| formula | functional | remark | static dielectric constant |
|---|---|---|---|
| melt-quenched amorphous Al0.55Hf0.45O0.76N0.65 | r²SCAN | a learned potential made the glass | 15.897 |
| melt-quenched amorphous SnO2-ZnO (molar ratio 65:35) | r²SCAN | a learned potential made the glass | 14.385 |
| melt-quenched amorphous La2O3–HfO2–SrO (43.9 mol% La2O3, 28.8 mol% HfO2, 27.3 mol% SrO) | r²SCAN | a learned potential made the glass | 24.017 |
| amorphous Al49Mg26Si13Y12 oxide | r²SCAN | a learned potential made the glass | 9.353 |
| melt-quenched amorphous Si0.73Ca0.27O0.55N0.79 | r²SCAN | a learned potential made the glass | 9.228 |
| melt-quenched amorphous Si0.51Al0.23B0.16Ca0.1O1.06N0.43 | r²SCAN | a learned potential made the glass | 7.479 |
| melt-quenched amorphous SiO2–B2O3–P2O5–ZnO (65.4 mol% SiO2, 15.1 mol% B2O3, 10.7 mol% P2O5, 8.8 mol% ZnO) | r²SCAN | a learned potential made the glass | 4.325 |
| melt-quenched amorphous SiO2–Y2O3 (96.4 mol% SiO2, 3.6 mol% Y2O3) | r²SCAN | a learned potential made the glass | 4.334 |
| melt-quenched amorphous Si5Te50S45 (at.%) | r²SCAN+rVV10 | a learned potential made the glass | 31.0 |
| amorphous Ta58Ti30Nb12 oxide | r²SCAN | a learned potential made the glass | 21.934 |
| amorphous Hf77Si23 oxynitride with 25% N | r²SCAN | a learned potential made the glass | 17.434 |
| amorphous Ge18Sb11Si10Te61 | r²SCAN | a learned potential made the glass | 24.765 |
| melt-quenched amorphous Ta2O5–SiO2–HfO2–Al2O3 (33.6 mol% Ta2O5, 32.2 mol% SiO2, 28 mol% HfO2, 6.3 mol% Al2O3) | r²SCAN | a learned potential made the glass | 12.068 |
| amorphous Hf71Ta29 oxide | r²SCAN | a learned potential made the glass | 18.980 |
| melt-quenched amorphous TiO2–La2O3 (95.8 mol% TiO2, 4.2 mol% La2O3) | r²SCAN | a learned potential made the glass | 30.800 |
| melt-quenched amorphous Hf0.71Si0.29O0.94N0.71 | r²SCAN | a learned potential made the glass | 17.458 |
| amorphous Sn72Ge28 oxide | r²SCAN | a learned potential made the glass | 13.194 |
| melt-quenched amorphous Ta2O5–Nb2O5 (56 mol% Ta2O5, 44 mol% Nb2O5) | r²SCAN | a learned potential made the glass | 20.129 |
| melt-quenched amorphous Ga28Ge14Sb15Te43 (at.%) | r²SCAN | a learned potential made the glass | 22.656 |
| melt-quenched amorphous C26H35Si39 (1.929 g/cc) | r²SCAN | a learned potential made the glass | 7.190 |
| amorphous Zr70Al12Nb10Si8 oxide | r²SCAN | a learned potential made the glass | 20.696 |
| melt-quenched amorphous Al2O3–MgO (60 mol% Al2O3, 40 mol% MgO) | r²SCAN | a learned potential made the glass | 8.203 |
| melt-quenched amorphous ZnO–HfO2–SnO2–In2O3 (57 mol% ZnO, 18.3 mol% HfO2, 17.2 mol% SnO2, 7.5 mol% In2O3) | r²SCAN | a learned potential made the glass | 16.137 |
| melt-quenched amorphous SiO2–GeO2–B2O3 (75.3 mol% SiO2, 17.2 mol% GeO2, 7.5 mol% B2O3) | r²SCAN | a learned potential made the glass | 4.061 |
| melt-quenched amorphous TiO2–HfO2 (58 mol% TiO2, 42 mol% HfO2) | r²SCAN | a learned potential made the glass | 27.386 |
| melt-quenched amorphous Ta2O5–ZrO2–La2O3 (50.4 mol% Ta2O5, 45 mol% ZrO2, 4.7 mol% La2O3) | r²SCAN | a learned potential made the glass | 19.515 |
| melt-quenched amorphous ZnO–SnO2–GeO2 (75 mol% ZnO, 16 mol% SnO2, 9 mol% GeO2) | r²SCAN | a learned potential made the glass | 12.572 |
| amorphous Sn37Zn32Al31 oxide | r²SCAN | a learned potential made the glass | 12.433 |
| melt-quenched amorphous In2O3-SnO2-Ga2O3 (molar ratio 30.4:51.9:17.8) | r²SCAN | a learned potential made the glass | 14.687 |
| melt-quenched amorphous Al0.37Sr0.35Si0.28O1.16N0.2 | r²SCAN | a learned potential made the glass | 9.312 |
| melt-quenched amorphous SiO2–Al2O3–B2O3–ZnO (62.4 mol% SiO2, 14 mol% Al2O3, 13.4 mol% B2O3, 10.2 mol% ZnO) | r²SCAN | a learned potential made the glass | 5.321 |
| melt-quenched amorphous Si0.78Ca0.22O0.4N0.92 | r²SCAN | a learned potential made the glass | 9.377 |